Calculated properties

## MoNbS₄ (Cm)
vdW-DF-C09 results
remark: doubtful: it includes the strain energy of another functional's geometry
formation energy: -1.2 eV/atom

## LiBiO3 (R-3c)
DFT (LDA) results
formation energy: -1.4 eV/atom